First-principles data

monoclinic hafnium dioxide (P21/c), interstitial O neighboring W at the Hf position (O_{i}–W_{Hf}), charge -1, spin 1/2, about C1 symmetry, nucleus: O with 1 W at 2.01 Å, 2 Hf at 2.14 to 2.22 Å and 1 O at 2.26 Å, part of the defect, 2.01 Å from the atom with the most spin by DD-PBE0 on HSE06 geometries => isotropic ¹⁷O HFCC -3.47 MHz, A_dip(¹⁷O) (A∥ = A_iso + 2A_dip) -6.72 MHz, ¹⁷O NQCC -3.61 MHz, integrated spin magnetization in the atom's Voronoi volume 0.035 electrons
θ-aluminium oxide (C2/m), Mg at the Al position neighboring Mg at the Al position (MgAl–MgAl), charge +1, spin 3/2, on the Al site with 4 O at a mean 1.77 Å and the Al site with 6 O at a mean 1.93 Å, about C1 symmetry, nucleus: O with 1 Al at 1.88 Å and 2 Mg at 1.91 to 2.06 Å, with the most spin by PBEsol on HSE06 geometries => isotropic ¹⁷O HFCC -7.03 MHz, A_dip(¹⁷O) (A∥ = A_iso + 2A_dip) -28.5 MHz, ¹⁷O NQCC -9.68 MHz, integrated spin magnetization in the atom's Voronoi volume 0.607 electrons